Within HSE06 on r²SCAN geometries, an In atom (bonded to 6 O; 2.80 Å from the defect) at interstitial H (charge +1; as a hydroxyl; nearest metals Ga at 2.5 Å, In at 2.6 Å, In at 2.7 Å, In at 2.8 Å and In at 2.8 Å) in non-crystalline In–Ga–Zn oxide with [In]:[Ga]:[Zn] = 3:2:1 (remark: such values missed their lab check, which had only other elements; a learned potential made the glass) is found to have a ¹¹⁵In nuclear quadrupole coupling constant (C_Q) of 180 MHz. Within r2SCAN, an In atom (bonded to 5 O; to 6 O without the defect; 3.90 Å from the defect) at an O vacancy holding one H (charge -1; as H on metal; the missing O was bonded to 1 In, 1 Ga and 1 Zn; nearest metals Ga at 1.8 Å, Zn at 1.9 Å, Zn at 2.5 Å, In at 2.7 Å and Ga at 3.6 Å) in amorphous In-Ga-Zn oxide (In:Ga:Zn = 2:1:2) (remark: such values missed their lab check, which had only other elements; a learned potential made the glass; it may ionize in a larger cell; metals trap two of the electrons, and in HSE06 such forms are almost never as stable as charge +1) is found to have a ¹¹⁵In nuclear quadrupole coupling constant (C_Q) of -182 MHz and a η (EFG) of 0.62. Within LAK on r²SCAN geometries, an In atom (bonded to 5 O; 3.61 Å from the defect) at an O vacancy holding one H (charge -1; as H on metal; the missing O was bonded to 2 In and 1 Ga; nearest metals Ga at 1.9 Å, In at 2.2 Å, In at 2.3 Å, In at 3.0 Å and In at 3.6 Å) in non-crystalline In-Ga oxide of metal composition In:Ga = 2:1 (remark: such values missed their lab check, which had only other elements; a learned potential made the glass; it may ionize in a larger cell; metals trap two of the electrons, and in HSE06 such forms are almost never as stable as charge +1; includes a lasting rearrangement of the glass) is found to have a ¹¹⁵In nuclear quadrupole coupling constant (C_Q) of -157 MHz. An In atom (bonded to 6 O; 3.40 Å from the defect) at an O vacancy holding two H (charge +2; as one H on metal and a hydroxyl; the missing O was bonded to 3 Ga; nearest metals Ga at 1.9 Å, Ga at 2.0 Å, Ga at 2.4 Å, In at 3.3 Å and Ga at 3.3 Å) in non-crystalline In-Ga oxide of metal composition In:Ga = 1:1 was studied in HSE06 on r²SCAN geometries (remark: such values missed their lab check, which had only other elements; a learned potential made the glass), where its ¹¹⁵In nuclear quadrupole coupling constant (C_Q) equals 202 MHz. An In atom (bonded to 5 O; to 6 O without the defect; 2.49 Å from the defect) at an O vacancy with one H 3.3 Å away (charge -1; as H on metal; the missing O was bonded to 3 In and 1 Zn; the metals nearest to the vacant site are In at 1.8 Å, In at 1.9 Å, In at 2.0 Å, In at 3.4 Å and In at 3.5 Å) in amorphous In-Zn oxide (In:Zn = 2:1) was studied in r2SCAN (remark: such values missed their lab check, which had only other elements; a learned potential made the glass; metals trap two of the electrons, and in HSE06 such forms are almost never as stable as charge +1), where its ¹¹⁵In nuclear quadrupole coupling constant (C_Q) equals 184 MHz and its η (EFG) equals 0.72. Within HSE06 on r²SCAN geometries, an In atom (bonded to 5 O; to 6 O without the defect; 2.49 Å from the defect) at an O vacancy (charge 0; the missing O was bonded to 4 In; nearest metals In at 1.9 Å, In at 2.3 Å, In at 2.5 Å, In at 2.7 Å and Zn at 3.1 Å) in non-crystalline In-Zn oxide of metal composition In:Zn = 5:1 (remark: such values missed their lab check, which had only other elements; a learned potential made the glass; it may ionize in a larger cell) is found to have a ¹¹⁵In nuclear quadrupole coupling constant (C_Q) of 340 MHz. Within HSE06 on r²SCAN geometries, an In atom (with a share of the trapped electrons; neighbours O at 2.08, 2.14 and 2.17 Å; nearest metal In at 2.93 Å; 5.39 Å from the defect) at interstitial H (charge -1; as a hydroxyl; nearest metals Ga at 2.5 Å, In at 2.6 Å, In at 2.6 Å, Ga at 2.6 Å and In at 3.1 Å) in non-crystalline In–Ga–Zn oxide with [In]:[Ga]:[Zn] = 3:1:1 (remark: such values missed their lab check, which had only other elements; a learned potential made the glass; metals trap two of the electrons, and in HSE06 such forms are almost never as stable as charge +1) is found to have a ¹¹⁵In nuclear quadrupole coupling constant (C_Q) of -268 MHz and a η (EFG) of 0.47. Within LAK on r²SCAN geometries, an In atom (bonded to 5 O; 3.98 Å from the defect) at an O vacancy (charge +2; the missing O was bonded to 3 In and 1 Ga; nearest metals Ga at 2.0 Å, In at 2.3 Å, In at 2.7 Å, In at 2.8 Å and In at 3.1 Å) in amorphous In-Ga oxide (In:Ga = 3:1) (remark: such values missed their lab check, which had only other elements; a learned potential made the glass; the sign means little, as η is near 1) is found to have a ¹¹⁵In nuclear quadrupole coupling constant (C_Q) of -132 MHz. An In atom (bonded to 5 O; 3.27 Å from the defect) at an O vacancy with one H 2.5 Å away (charge -1; as H on metal; the missing O was bonded to 3 In and 1 Ga; the metals nearest to the vacant site are Ga at 1.6 Å, In at 2.1 Å, In at 2.2 Å, In at 2.4 Å and In at 3.6 Å) in non-crystalline In–Ga–Zn oxide with [In]:[Ga]:[Zn] = 10:1:1 was studied in LAK on r²SCAN geometries (remark: such values missed their lab check, which had only other elements; a learned potential made the glass; the structure isn't a minimum in HSE06; metals trap two of the electrons, and in HSE06 such forms are almost never as stable as charge +1), where its ¹¹⁵In nuclear quadrupole coupling constant (C_Q) equals 158 MHz. An In atom (bonded to 6 O; 2.37 Å from the defect) at an O vacancy holding one H (charge +1; as H on metal; the missing O was bonded to 4 In; nearest metals In at 2.3 Å, In at 2.4 Å, In at 2.5 Å, In at 2.5 Å and In at 3.0 Å) in In2O3 (amorphous) was studied in r2SCAN (remark: such values missed their lab check, which had only other elements; a learned potential made the glass; the sign means little, as η is near 1), where its ¹¹⁵In nuclear quadrupole coupling constant (C_Q) equals 97 MHz and its η (EFG) equals 0.96. Within r2SCAN, an In atom (bonded to 6 O; 3.10 Å from the defect) at an O vacancy (charge +2; the missing O was bonded to 2 Ga and 1 Zn; nearest metals Zn at 2.1 Å, Ga at 2.4 Å, Zn at 2.9 Å, Ga at 2.9 Å and In at 3.1 Å) in InGaZnO4 (amorphous) (remark: such values missed their lab check, which had only other elements; a learned potential made the glass) is found to have a ¹¹⁵In nuclear quadrupole coupling constant (C_Q) of 154 MHz and a η (EFG) of 0.08. An In atom (bonded to 6 O; 3.78 Å from the defect) at an O vacancy holding one H (charge -1; as H on metal; the missing O was bonded to 2 In and 1 Ga; nearest metals Ga at 2.0 Å, In at 2.4 Å, In at 2.4 Å, Zn at 3.1 Å and Ga at 3.1 Å) in amorphous In-Ga-Zn oxide (In:Ga:Zn = 2:1:3) was studied in HSE06 on r²SCAN geometries (remark: such values missed their lab check, which had only other elements; a learned potential made the glass; it may ionize in a larger cell; metals trap two of the electrons, and in HSE06 such forms are almost never as stable as charge +1; includes a lasting rearrangement of the glass), where its ¹¹⁵In nuclear quadrupole coupling constant (C_Q) equals 181 MHz. An In atom (bonded to 6 O; to 5 O without the defect; 3.83 Å from the defect) at an O vacancy (charge +2; the missing O was bonded to 1 In and 2 Ga; nearest metals In at 2.0 Å, Ga at 2.3 Å, Ga at 2.5 Å, Ga at 3.5 Å and Ga at 3.7 Å) in amorphous In-Ga-Zn oxide (In:Ga:Zn = 2:3:1) was studied in LAK on r²SCAN geometries (remark: such values missed their lab check, which had only other elements; a learned potential made the glass; includes a lasting rearrangement of the glass), where its ¹¹⁵In nuclear quadrupole coupling constant (C_Q) equals -219 MHz. Within r²SCAN with semicore states, an In atom (bonded to 6 O at 2.09 to 2.32 Å) in non-crystalline In-Ga oxide of metal composition In:Ga = 1:2 (quenched structure 7, no defects) (remark: such values missed their lab check, which had only other elements; a learned potential made the glass) is found to have a ¹¹⁵In nuclear quadrupole coupling constant (C_Q) of 278 MHz. Within LAK on r²SCAN geometries, an In atom (bonded to 4 O and 1 H; to 5 O without the defect; 1.95 Å from the defect) at an O vacancy holding two H (charge +2; as one H on metal and a hydroxyl; the missing O was bonded to 2 In and 2 Zn; nearest metals Zn at 1.9 Å, In at 2.4 Å, Zn at 2.7 Å, In at 2.7 Å and Zn at 3.1 Å) in non-crystalline In-Zn oxide of metal composition In:Zn = 1:2 (remark: such values missed their lab check, which had only other elements; a learned potential made the glass) is found to have a ¹¹⁵In nuclear quadrupole coupling constant (C_Q) of 263 MHz. An In atom (bonded to 6 O; 3.85 Å from the defect) at an O vacancy (charge +2; the missing O was bonded to 3 Ga; nearest metals Ga at 2.1 Å, Ga at 2.3 Å, Ga at 2.7 Å, Ga at 2.7 Å and Ga at 3.8 Å) in non-crystalline In-Ga oxide of metal composition In:Ga = 1:5 was studied in r2SCAN (remark: such values missed their lab check, which had only other elements; a learned potential made the glass), where its ¹¹⁵In nuclear quadrupole coupling constant (C_Q) equals -230 MHz and its η (EFG) equals 0.21.